Computed values

* P solute at the Σ5(210)[001] STGB in fcc Cu, most stable interstitial site, one solute atom per 0.86 nm²: r2SCAN (remark: this method missed its lab check) energy of the segregated solute minus that of the solute on a substitutional site in bulk Cu -0.72 eV